First-principles data

compound, space group, case, theory, remark, result
Si2O(BO3)2, Pnn2, -, r²SCAN+rVV10, -, ΔHf -2.8 eV/atom
Ta4Se9, "P3m1, No. 156", spin-restricted, r²SCAN+D4, -, cell volume per atom 26 Å³ per atom
Co2Mo2W3Sc4Li2Na, "P4/mmm, No. 123", -, r2SCAN, the magnetic order is undecided, highest magnetic moment on any atom 1.24 Bohr magnetons; magnetisation μ0M 0.02 T; absolute value of the spin polarization at EF 3 %; magnetic energy difference ΔE = E_other − EFM (lowest-energy other order) 3 meV per magnetic atom
IrSr3O6, "Fddd, No. 70", -, HSE06, -, computed bandgap energy 1.9 eV